DFT results

According to DFT (PBEsol), the (110) monoclinic Ti₂Ru₅Al₃ surface [No. 10] (film 11.1 angstroms in thickness) has a density of electronic states g(E) within roughly 0.2 eV on either side of the Fermi level of 0.642 states/eV per atom. At the DFT (PBEsol) level, N substituting for S in Sc2S [P63mc] (1 in 8) shows an energy of substitution of 0.19 eV. According to r2SCAN meta-GGA, Hf substituting for Ti (Hf(Ti)) in rhombohedral SnB₂TiO₆ [No. 148] (1/4 substitution) has an energy of substitution of -1.31 eV. At the r²SCAN+D4 level, In substituting for Al (In(Al)) in orthorhombic AlBP₂ [No. 31] (1/8 substitution) shows an energy of substitution of 1.31 eV. At the vdW-DF2 level, the (100) orthorhombic CdHg₂Zn₂Se₅ surface [No. 44] (film 4.2 angstroms in thickness) (remark: doubtful: it includes the strain energy of another functional's geometry) shows a surface energy of 0.33 J/m^2. At the r2SCAN meta-GGA level, the (100) surface of Na2AgAsS4 [I-4] (3.5 Å film) shows a surface energy of 0.24 J/m^2. According to r2SCAN meta-GGA, tetragonal NaAcPb₂S₄ [No. 119] has an electron effective mass of 0.28 m0. At the MACE-MPA-0 (machine-learned potential) level, cubic Fe₅Ge₃ [No. 229] shows a bulk modulus K of 148 GPa. According to DFT (PBEsol), a neutral Se vacancy defect (Vac(Se)) (next to 6 In) in trigonal In₅GaTe₄Se₂ [No. 156] (supercell size: 36 atoms, reference: pure elements) has a formation energy of 1.28 eV. According to r2SCAN meta-GGA, neutral antisite C on the N sublattice (C(N)) (site 4 of 5) in monoclinic Hf₅TiCN₅ [No. 6] (24-atom supercell) has an average nearest-neighbor outward relaxation at the defect site of -0.028 angstrom and a largest atomic shift in the host crystal of 0.061 angstrom. At the r2SCAN meta-GGA level, cubic Mn₃Ge [No. 225] (remark: doubtful: the cells may be in different spin or electronic states, so their differences needn't come from the stated change) shows a volume per atom of 12.9 Å^3/atom. At the SevenNet-0 (machine-learned potential) level, Co substituting for Cu in Cu2ZnGaTe4 [I-42m] (1 in 8) shows an energy of substitution of 0.43 eV.